Calculated properties

oxygen interstitial (O_i) in a-In-Ga-Zn-O with In:Ga:Zn = 2:3:1, at a site where it rests at charge 0 as a peroxide ion, with O bonded to Ga at 1.93 Å, In at 2.18 Å, In at 2.41 Å, and O bonded to Ga at 2.04 Å, Ga at 2.25 Å, Fermi level at the conduction band minimum, against ½O2
functional: HSE06
remark: a learned potential made the glass; not checked against measurements, and a related check on crystals missed; a single hole may be bound too weakly; one site in one model
formation energy of the defect in the -1 charge state: 0.13 eV